Calculated properties

When a Si_Hf center in m-HfO2 (net spin 1 μB at charge +1 and 0 μB at charge 0) is calculated with HISS (remark: the host also self-traps holes; such barriers missed their lab check, and real ones can be far lower), the classical hole capture barrier at charge 0 from the configuration coordinate diagram is 0.01 eV and the Marcus activation energy for hole capture by the defect in charge state 0 is 0.03 eV.
When e + WCl3(OH) → OH + WCl3+ + 2e (dissociative ionization, gas phase) is calculated with r²SCAN-D4//ωB97X-D3(BJ) (remark: not checked against measurements; a ground state's spin is unsure), the 0 K thermochemical limit for the reaction is 12.30 eV.
We ran HSE06-D3(BJ)//r²SCAN+rVV10 on a full inhibitor layer of trichloro(propyl)silane (bound by Si(nPr)Cl3 + H* → SiC3H7Cl2* + HCl) on a-Al2O3 slab with 7.2 surface OH per nm² (1.11 nm² cell, 2.7 molecules per nm²) (remark: r2SCAN+rVV10 missed its lab check on layers' densities and losses; one patch of a glass that a learned potential made; the slab has a lower form) and found that its average energy change of the reaction per molecule is -1.07 eV and its reaction energy of putting back the most weakly held molecule is -0.99 eV.
When an In atom (bonded to 4 O; to 5 O without the defect; 2.70 Å from the defect) at an O vacancy (charge +2; the missing O was bonded to 2 In, 1 Ga and 1 Zn; nearest metals In at 2.1 Å, Zn at 2.4 Å, Ga at 2.4 Å, In at 2.7 Å and In at 3.5 Å) in amorphous In-Ga-Zn oxide (In:Ga:Zn = 2:1:1) is calculated with DFT (r2SCAN) (remark: not checked against measurements; a learned potential made the glass; the structure isn't a minimum in HSE06; without the cell's charged background, about 0.2 eV higher per unit of positive charge; with the core hole its sign may differ), the In 1s binding energy shift without final-state effects, relative to the In average in the defect-free film is 0.18 eV and the initial-state In 1s core-level binding energy shift relative to the same atom in the defect-free structure is 0.21 eV.
When interstitial-type O defect near the boundary of non-crystalline Al2O3 on non-crystalline InGa3Zn2O8 (1.2 Å into the amorphous Al2O3 from interface 2, bonded to 1 Ga + 1 O + 1 Zn at charge +2, bonded to 2 Al + 1 Zn at charge -2) is calculated with HISS (remark: one site in one model; the glass itself may hold the carrier; not converged with the cell's size; its depth differs with its charge; the same calculation in HSE06 missed its lab check), the (+1/0) charge transition level above the a-InGa3Zn2O8 VBM is 0.89 eV.
We ran r²SCAN on PBEsol geometries on randomly placed interstitial N atoms in CuAl2 (space group I4/mcm) (11.9 per 100 lattice sites) (remark: a cell changed shape, which a film might not allow) and found that its approximate Cu share of the projected DOS at the Fermi level is 53 %, its approximate Al share of the projected DOS at the Fermi level is 37 % and its approximate N share of the projected DOS at the Fermi level is 10 %.
We ran r²SCAN-D4//ωB97X-D3(BJ) on the TiO + Cl channel of gas-phase TiOCl dissociation (remark: not checked against measurements) and found that its D_0 is 4.56 eV.
When wurtzite Al0.67Sc0.33N with Ti on 12.5% of the cation sites and compensating vacancies on 4.17% of the cation sites (stress-free, one quasi-random Al24Sc16Ti6N48 cell) is calculated with r²SCAN+rVV10, the volume per cation is 23.16 Å3, the axial ratio c/a is 1.430 and the mean dimensionless internal parameter, u is 0.4238.
When a C atom (bonded to H, O and 2 C) of intact adsorbed iPrOH on TiN(100) (clean surface) (coverage 0.86 per nm²) is calculated with RPBE ΔSCF on r²SCAN+rVV10 geometries (remark: its lab check passed, but had no case like this; the hole is probably overscreened in this small cell), the C 1s binding energy (referenced to the Fermi level, calibrated to one measured line) is 287.93 eV.
When an O atom (bonded to 2 Ga and 1 Zn; 3.05 Å from the defect) at an O vacancy (charge 0; the missing O was bonded to 1 In and 2 Ga; nearest metals In at 1.4 Å, Ga at 2.0 Å, Ga at 2.5 Å, Zn at 3.5 Å and Ga at 3.5 Å) in amorphous In-Ga-Zn oxide (In:Ga:Zn = 2:3:1) is calculated with LAK on r²SCAN geometries (remark: such values missed their lab check; a learned potential made the glass), the ¹⁷O quadrupole coupling constant (C_Q) is 4.96 MHz.
We ran ωB97M-V/SMD//B3LYP-D4 with 12 explicit outer waters on the monoanion [VCl6]⁻ in water solution (octahedral, singlet) and found that its net IAO charge on the outer-sphere waters is -0.06 e.
We ran r²SCAN+rVV10 on polar orthorhombic (Pca21) ZrO2 with Gd on 3.12% of the cation sites, Ga on 3.12% of the cation sites and compensating vacancies on 1.56% of the O sites (stress-free, one quasi-random Zr30GdGaO63 cell) (remark: not checked against measurements) and found that its Hill average of the bulk modulus, KH is 206 GPa and its Hill shear modulus, GH is 95 GPa.
When an interstitial O2 molecule in a-InGaZnO of composition In:Ga:Zn = 1:3:2 (at a site beside a void where it rests at charge 0 as a triplet O2 molecule, with O bonded to no metal, and O bonded to no metal) is calculated with DD-PBE0 (remark: a learned potential made the glass; not checked against measurements, and a related check on crystals missed; one site in one model), the effective correlation energy U is 0.98 eV.
We ran r²SCAN-D4//ωB97X-D3(BJ) on the gas-phase dissociative ionization e⁻ + MoCp(OH)2 → Mo(OH)2⁺ + Cp + 2 e⁻ (remark: not checked against measurements; a ground state's spin is unsure) and found that its 0 K thermochemical limit for the reaction is 10.33 eV.
When Ag at the Σ9 (111)/(-1-15)[1-10] asymmetric tilt grain boundary in fcc Cu (substituting for Cu, 3.01 solute atoms per nm²) is calculated with PBEsol + Landauer transport (remark: the same calculation in r2SCAN missed its lab check on pure metals' clean boundaries; a lower structure may exist; may not be converged), the solute-induced increase in specific grain boundary resistance is 0.013 fΩ m², the RA product is 0.156 fΩ m², the ⟨R⟩ for electrons impinging from the (111) grain is 14.2 %, the ⟨R⟩ for electrons impinging from the (-1-15) grain is 15.6 % and the Landauer G/A is 0.9559 ×10¹⁵ S/m².
When interstitial B at the Σ11 (113)[1-10] symmetric tilt grain boundary in L12 Al3Sc (0.9 solute atoms per nm²) is calculated with r²SCAN + Landauer transport (remark: this method missed its lab check on pure metals' clean boundaries; may not be converged), the solute-induced increase in specific grain boundary resistance is -0.22 fΩ m², the RA product is 1.52 fΩ m², the electron reflection coefficient R (mean) is 46.5 % and the Landauer G/A is 0.3064 ×10¹⁵ S/m².